Computed values

According to r2SCAN ΔSCF, an O atom (neighbours Ga at 1.83 Å (which has 4 O), In at 2.07 Å (5 O), In at 2.27 Å (5 O); 2.6 Å from the defect) at interstitial H (charge -1; as H on metal; nearest metals In at 1.9 Å, In at 2.0 Å, In at 3.6 Å, In at 3.7 Å and In at 3.7 Å) in InGaZnO4 (amorphous, low density, 5.53 g/cm³) (remark: not checked against measurements; a learned potential made the glass; usually not the lowest form at this charge; without the cell's charged background, about 0.2 eV higher per unit of positive charge) has a core-level O 1s binding-energy shift (relative to its element's mean in the defect-free film) of -0.64 eV.